First-principles data

Calculations on P63/mmc Hf(10-11) on I41/amd HfSiO4(100) with r2SCAN+rVV10 with HSE06 band edges (remark: this method failed a lab check: a barrier's change between two metals on one substrate) yield a Schottky barrier Φ$_n$ of 1.86 eV and a Schottky barrier Φ$_p$ of 5.43 eV.
With r2SCAN with HSE06 band edges, we obtain for an IrSi/N-terminated diamond (111) Schottky contact (remark: this method failed its lab check) a Schottky barrier Φ$_n$ of 1.33 eV and a Schottky barrier Φ$_p$ of 3.96 eV.
Calculations on a Ni$_3$Ge/AlGaN$_2$ (10$\bar{1}$0) Schottky contact with r2SCAN with HSE06 band edges (remark: this method failed its lab check) yield a Schottky barrier Φ$_n$ of 1.80 eV and a Schottky barrier Φ$_p$ of 2.39 eV.
With r2SCAN with hybrid band edges, we obtain for a GaN channel with an a-Al$_{0.8}$B$_{0.2}$O$_{1.09}$N$_{0.27}$ dielectric (remark: a learned potential made the glass; this method failed a lab check: barrier for electrons) a conduction band discontinuity (Al$_{0.8}$B$_{0.2}$O$_{1.09}$N$_{0.27}$ relative to GaN) of 2.617 eV.
Calculations on a NiSb$_2$/β-Ga$_2$O$_3$ (100) Schottky contact with r2SCAN with HSE06 band edges (remark: this method failed its lab check) yield a Schottky barrier Φ$_n$ of 0.73 eV and a Schottky barrier Φ$_p$ of 3.45 eV.
With r2SCAN with hybrid band edges, we obtain for amorphous Sr0.9Hf0.1O1.1 on Ge (remark: a learned potential made the glass; this method failed its lab check) a conduction band discontinuity (Sr$_{0.9}$Hf$_{0.1}$O$_{1.1}$ relative to Ge) of 1.905 eV and a valence band discontinuity (barrier for holes) of 1.825 eV.
With r2SCAN with hybrid band edges, we obtain for a ML WS$_2$ channel with an a-Hf$_{0.9}$Y$_{0.1}$O$_{1.95}$ dielectric (remark: a learned potential made the glass; this method failed its lab check) a conduction band discontinuity (Hf$_{0.9}$Y$_{0.1}$O$_{1.95}$ relative to WS$_2$) of 2.001 eV and a valence band discontinuity (barrier for holes) of 2.079 eV.
With HSE06, we obtain for ZrB$_2$(0001)/GaN(0001) heterojunction with Zn replacing Ga at the interface (2.85×10¹⁴ per cm²) (remark: the cell has a built-in field; a lone dopant may differ; an idealized interface; the same calculation in r2SCAN failed its lab check on Si and Ge) an electron barrier height of 1.62 eV and a Schottky barrier height to p-type material, φ$_{Bp}$ of 1.58 eV.